First-principles data

We ran HSE06 on a Mn-for-Ga substitution in InGaZnO₄ (IGZO) (space group P2/m, monoclinic) (Ga and Zn ordered in rows, charge 0, spin 2, about Cs symmetry, nucleus: O with 1 Ga at 1.87 Å, 1 Mn at 1.97 Å and 1 Zn at 1.98 Å, 1.97 Å from the atom with the most spin, mean of 2 alike) and found that its net p spin on the atom (in its PAW sphere) is 0.029 electrons. When an O vacancy defect in polar orthorhombic hafnium dioxide (space group Pca2₁, orthorhombic) (charge -1, spin 1/2, on the O site with 4 Hf at a mean 2.18 Å, about C1 symmetry, nucleus: O with 3 Hf at 2.04 to 2.13 Å, 4.41 Å from the atom with the most spin) is calculated with HSE06 (remark: the electron may be partly the host's own), the net p spin on the atom (in its PAW sphere) is 0.007 electrons. We ran HSE06 on a pair made of a Sn-for-Si substitution and an O vacancy defect in alpha-quartz silicon dioxide (space group P3₂21, trigonal) (charge -1, spin 1/2, about C1 symmetry, nucleus: O with 1 Si at 1.57 Å and 1 Sn at 2.04 Å, 2.04 Å from the atom with the most spin) and found that its net p spin on the atom (in its PAW sphere) is 0.069 electrons. When a pair made of a F-for-O substitution and a Si vacancy defect in sinoite (disilicon dinitride oxide) (charge -1, spin 1, about C1 symmetry, nucleus: N with 2 Si at 1.64 to 1.65 Å, 3.1 Å from the atom with the most spin) is calculated with HSE06, the net p spin on the atom (in its PAW sphere) is 0.108 electrons. We ran HSE06 on an O-for-P substitution in GaP (gallium(III) phosphide) (charge 0, spin 1/2, about C3v symmetry, nucleus: O with 3 Ga at 2.00 Å, part of the defect, 2.9 Å from the atom with the most spin) and found that its net p spin on the atom (in its PAW sphere) is 0.029 electrons. When F on O's site next to a vacancy of Ga in β-Ga2O3 (space group C2/m) (charge -1, spin 1/2, on the Ga site with 4 O at a mean 1.84 Å and the O site with 3 Ga at a mean 1.91 Å, about Cs symmetry, nucleus: O with 2 Ga at 1.97 to 1.98 Å, with the most spin) is calculated with HSE06, the net p spin on the atom (in its PAW sphere) is 0.733 electrons. We ran HSE06 on N on O's site next to a vacancy of O in alpha-Al2O3 (space group R-3c) (charge +2, spin 1/2, about C1 symmetry, nucleus: O with 4 Al at 1.83 to 2.02 Å, 2.6 Å from the atom with the most spin) and found that its net p spin on the atom (in its PAW sphere) is 0.027 electrons. When a Ti-for-Zr substitution in monoclinic zirconium oxide (space group P2₁/c, monoclinic) (charge +1, spin 1/2, about C1 symmetry, nucleus: O with 1 Ti at 1.86 Å and 2 Zr at 2.19 to 2.24 Å, 2.61 Å from the atom with the most spin) is calculated with HSE06 (remark: a lower, rearranged state exists), the net p spin on the atom (in its PAW sphere) is 0.071 electrons. We ran HSE06 on a pair made of a F-for-O substitution and interstitial H in ordered Hf₀.₅Zr₀.₅O₂ (space group Pc, monoclinic) (polar orthorhombic phase, Hf and Zr in alternate (001) planes, charge -1, spin 1/2, on the O site with 1 Hf and 2 Zr at a mean 2.11 Å, about C1 symmetry, nucleus: O with 2 Hf at 2.04 to 2.08 Å, 1 Zr at 2.17 Å and 1 H at 2.32 Å, 3.38 Å from the atom with the most spin) (remark: this charge is never the stable one) and found that its net p spin on the atom (in its PAW sphere) is 0.018 electrons. We ran HSE06 on the N self-interstitial in GaN (gallium(III) nitride) (charge +1, spin 1, about Cs symmetry, nucleus: N with 1 N at 1.26 Å and 2 Ga at 1.96 Å, part of the defect and with the most spin, mean of 2 alike) and found that its net p spin on the atom (in its PAW sphere) is 0.542 electrons. We ran HSE06 on Si on N's site in beta-Si3N4 (space group P63/m) (charge 0, spin 1/2, on the N site with 3 Si at a mean 1.73 Å, about C3h symmetry, nucleus: N with 3 Si at 1.76 Å, 2.83 Å from the atom with the most spin, mean of 2 alike) (remark: this charge is never the stable one) and found that its net p spin on the atom (in its PAW sphere) is 0.056 electrons. When a Sn vacancy defect in rutile stannic oxide (charge -3, spin 1/2, about C1 symmetry, nucleus: O with 2 Sn at 2.06 to 2.10 Å, with the most spin) is calculated with HSE06, the net p spin on the atom (in its PAW sphere) is 0.722 electrons. We ran HSE06 on Al on Ge's site in rutile GeO2 (space group P42/mnm) (charge 0, spin 1/2, about Cs symmetry, nucleus: O with 3 Ge at 1.89 to 1.90 Å, 2.66 Å from the atom with the most spin, mean of 2 alike) and found that its net p spin on the atom (in its PAW sphere) is 0.024 electrons. We ran HSE06 on a pair made of an Al-for-Ti substitution and an O vacancy defect in rutile titania (space group P4₂/mnm, tetragonal) (charge 0, spin 1/2, about C1 symmetry, nucleus: O with 2 Ti at 1.81 to 2.08 Å and 1 Al at 1.86 Å, 2.08 Å from the atom with the most spin) and found that its net p spin on the atom (in its PAW sphere) is -0.004 electrons. We ran HSE06 on an indium–oxygen divacancy in c-indium sesquioxide (charge 0, spin 1/2, on the In site with 6 O at a mean 2.19 Å, about C1 symmetry, nucleus: O with 3 In at 2.11 to 2.13 Å, 2.99 Å from the atom with the most spin) (remark: this charge is never the stable one) and found that its net p spin on the atom (in its PAW sphere) is 0.023 electrons. We ran HSE06 on a pair made of interstitial H and interstitial O in Si (silicon) (charge 0, spin 1/2, about Cs symmetry, nucleus: O with 2 Si at 1.62 to 1.65 Å, part of the defect, 2.99 Å from the atom with the most spin) (remark: this charge is never the stable one; probably depends on the cell's size) and found that its net p spin on the atom (in its PAW sphere) is -0.002 electrons. We ran HSE06 on a vacancy of O next to a vacancy of Zn in wurtzite ZnO (space group P63mc) (charge +1, spin 1/2, about C1 symmetry, nucleus: O with 3 Zn at 1.89 to 1.90 Å, 3.5 Å from the atom with the most spin) and found that its net p spin on the atom (in its PAW sphere) is 0.018 electrons.